First-principles data

Within PBEsol+DMFT, cobalt distannide (space group I4/mcm, No. 140) is found to have a maximum long-time d-shell magnetic moment in the paramagnetic phase of 0.179 Bohr magnetons and a largest instantaneous d-shell magnetic moment of 1.392 Bohr magnetons. A free-standing 2D crystal of Cu$_2$MoSe$_4$ (space group P$\bar{4}$2m, No. 111) (2-layer) was studied in PBEsol+DMFT, where its maximum long-time d-shell magnetic moment in the paramagnetic phase equals 0.053 Bohr magnetons and its largest instantaneous d-shell magnetic moment equals 1.753 Bohr magnetons. Within PBEsol+DMFT, the (100) surface of YFeB (space group P4/nmm) (12.3 Å film) is found to have a maximum long-time d-shell magnetic moment in the paramagnetic phase of 0.457 Bohr magnetons, a largest instantaneous d-shell magnetic moment of 1.772 Bohr magnetons and a m*/m$_{band}$ of 1.305. Within PBEsol+DMFT, TaCo$_2$Ni(0001) (space group R$\bar{3}$m, No. 166) (film thickness 6.2 Å) is found to have a maximum long-time d-shell magnetic moment in the paramagnetic phase of 0.475 Bohr magnetons, a largest instantaneous d-shell magnetic moment of 1.498 Bohr magnetons and a m*/m$_{band}$ of 1.786. In$_{Mg}$ in antiperovskite MgCo$_3$C (25% In-doped) was studied in PBEsol+DMFT, where its maximum long-time d-shell magnetic moment in the paramagnetic phase equals 0.365 Bohr magnetons and its largest instantaneous d-shell magnetic moment equals 1.444 Bohr magnetons. Within PBEsol+DMFT, P$_{As}$ (next to 6 Hf) in MnHfAs$_2$ (space group P$\bar{3}$m1, No. 164) (6.25% P-doped) is found to have a maximum long-time d-shell magnetic moment in the paramagnetic phase of 3.117 Bohr magnetons and a largest instantaneous d-shell magnetic moment of 3.360 Bohr magnetons. Ru$_2$CoNi$_2$Al$_5$(110) (space group P4/mmm, No. 123) (film thickness 6.2 Å) was studied in PBEsol+DMFT, where its maximum long-time d-shell magnetic moment in the paramagnetic phase equals 0.292 Bohr magnetons, its largest instantaneous d-shell magnetic moment equals 1.411 Bohr magnetons and its m*/m$_{band}$ equals 1.302. Within PBEsol+DMFT, Ni$_2$SnAs(001) (space group Pmmn, No. 59) (film thickness 13.0 Å) is found to have a maximum long-time d-shell magnetic moment in the paramagnetic phase of 0.052 Bohr magnetons, a largest instantaneous d-shell magnetic moment of 0.986 Bohr magnetons and a m*/m$_{band}$ of 1.220.